DFT results

Cu2SbSe4 (P-42m) by r2SCAN => Cu-site V_zz 1.71 ×10²¹ V/m², asymmetry parameter of the electric field gradient at Cu 0.56, unsigned quadrupole coupling constant (QCC) of Cu 9.07 MHz, highest-frequency Cu NQR line 4.77 MHz, Sb-site V_zz -1.41 ×10²¹ V/m², asymmetry parameter of the electric field gradient at Sb 0.00
RbLa(CO3)2 (C2/c, #15) by r2SCAN => average volume per atom 15.0 Å3/atom
NaAgF4 (I4/mcm, #140) by r²SCAN shifted to the HSE06 gap => static index of refraction (electronic only) 1.70, optical permittivity ε_opt 2.89, real refractive index (589 nm) 1.75, long-wavelength Δn 0.159, birefringence Δn at 589 nm 0.181, Abbe number 19
Pt5CuZn4 (P4/mmm) by r2SCAN => maximum ρλ over the transport axes 10.6 ×10⁻¹⁶ Ω m²
Sc2NbRu5Si2 (P4/mbm) by r2SCAN => L* 78, CIELAB red-green coordinate a* -2, CIELAB yellow-blue coordinate b* 1, chroma C* 2
YPt5As (P4/mmm, #123) by r2SCAN => average volume per atom 17.0 Å3/atom
Mn3IrGe (P2_13, #198), Ir-193 Moessbauer spectrometry by r2SCAN => δ_IS (Ir, rel. to Ir metal) 0.37 mm/s
Sn5(BF4)F9 (P2_1/c, #14) by r²SCAN+rVV10 => formation energy per atom -2.60 eV/atom